Calculated properties

When Ni-site Mn at the (111) twin boundary in NiSi (MnP structure type) (one impurity atom per 1.14 nm²) is calculated with RPBE (remark: not checked against measurements; the cut leaves faces that lie above the crystal's plain ones), the Rice-Wang change in the work of separation per solute atom (negative if embrittling) (solute left where the cleavage finds it) is 0.30 eV.
We ran GGA-PBEsol on Rh (fcc) sigma-9 (114)[1-10] symmetric tilt boundary containing Ni (one impurity atom per 1.23 nm²) (remark: only its sign in r2SCAN was checked against measurements; the fracture surfaces are metastable) and found that its Rice-Wang change in the work of separation per solute atom (negative if embrittling) (solute at its most stable site on either fracture surface) is -0.05 eV.
We ran r2SCAN meta-GGA on V-doped Σ19 (116)[1-10] symmetric tilt grain boundary in bcc Mo (one impurity atom per 0.61 nm²) (remark: only its sign was checked against measurements) and found that its Rice-Wang change in the work of separation per solute atom (negative if embrittling) (solute at its most stable site on either fracture surface) is 0.24 eV and its change in the work of separation per area (solute at its most stable site on either fracture surface) is 0.06 J/m².
When N at the fcc Au Σ5 (210)[001] symmetric tilt GB (one impurity atom per 0.76 nm²) is calculated with RPBE (remark: only its sign in r2SCAN was checked against measurements), the Rice-Wang change in the work of separation per solute atom (negative if embrittling) (solute at its most stable site on either fracture surface) is -0.67 eV.